rhombohedral LiZnF₃ (R3c, no. 161); DFT-r2SCAN; distance between the nearest lithium and fluorine atoms 1.93 Å; distance between the nearest zinc and fluorine atoms 1.99 Å